Computed values

DD-RSH-CAM gives Ir on Cd's site in Mg3CdTe4 (space group P-43m) (an ordered alloy) a lowest stable charge of -1 e.
r2SCAN with HSE06 band edges predicts that a copper interstitial defect (Cu(i)) in ordered Ga0.875Al0.125As (space group F-43m) (chemically ordered alloy) (remark: a lower state may be missing; a charge may not be stable; the guest may have taken a host atom's site; a further charge may be stable) has a lowest stable charge of -1 e.
HSE predicts that a niobium-for-aluminum substitution (Nb(Al)) in aluminum antimonide (space group F-43m) (remark: a charge may not be stable; a further charge may be stable) has a lowest stable charge of -2 e.
DD-RSH-CAM predicts that Pt on Zr's site in HfZrO4 (space group P21) (an ordered alloy) (remark: a further charge may be stable) has a lowest stable charge of -4 e.
HSE gives a manganese-for-barium substitution (Mn(Ba)) in tetragonal barium titanate (remark: the perfect host is probably unstable at 0 K; a charge may not be stable; this method missed its lab check) a lowest stable charge of -1 e.
r2SCAN+rVV10 with HSE06 band edges gives a bismuth-for-sulfur substitution (Bi(S)) in CdI2-type hafnium disulfide (remark: a further charge may be stable; this method missed its lab check) a lowest stable charge of -1 e.
DD-RSH-CAM predicts that a platinum-for-aluminum substitution (Pt(Al)) in ordered AlSb0.75As0.25 (space group P-43m) (chemically ordered alloy) (remark: a charge may not be stable) has a lowest stable charge of -2 e.
r2SCAN with HSE06 band edges predicts that a molybdenum interstitial defect (Mo(i)) in silicon carbodiimide nitride (space group Aea2) (remark: a lower state may be missing; a charge may not be stable; the carriers may be the host's own) has a lowest stable charge of -4 e.
DD-RSH-CAM gives a molybdenum-for-germanium substitution (Mo(Ge)) in ordered GeSe0.25S0.75 (space group P-1) (ordered compound, not a random alloy, Wyckoff site 2i, 3 × S at d_avg = 2.44 Å) (remark: a charge may not be stable) a lowest stable charge of -2 e.
HSE predicts that interstitial Ni in Al7BN8 (space group Cm) (an ordered alloy) (remark: a lower state may be missing; a charge may not be stable; the carriers may be the host's own; a further charge may be stable; this method missed its lab check) has a lowest stable charge of -2 e.
HSE gives a chromium-for-arsenic substitution (Cr(As)) in monoclinic arsenic triselenide (4e position, CN = 3 (Se), average neighbour distance 2.42 Å) (remark: a further charge may be stable; this method missed its lab check) a lowest stable charge of -1 e.
r2SCAN with HSE06 band edges gives a lithium-for-gallium substitution (Li(Ga)) in corundum-type gallium oxide (remark: a further charge may be stable) a lowest stable charge of -2 e.
DD-RSH-CAM gives a calcium-for-aluminum substitution (Ca(Al)) in rhombohedral lanthanum aluminate (space group R-3c) (remark: a further charge may be stable; this method missed its lab check) a lowest stable charge of -1 e.
HSE gives a nickel-for-yttrium substitution (Ni(Y)) in YAG (YAG) (remark: a further charge may be stable; this method missed its lab check) a lowest stable charge of -2 e.
r2SCAN with HSE06 band edges gives a tungsten-for-zirconium substitution (W(Zr)) in zircon (ZrSiO4) (remark: the carriers may be the host's own; a charge may not be stable) a lowest stable charge of -1 e.
r2SCAN with HSE06 band edges predicts that a gold interstitial defect (Au(i)) in trigonal yttrium oxyfluoride (remark: a lower state may be missing; the guest may have taken a host atom's site; a further charge may be stable) has a lowest stable charge of -1 e.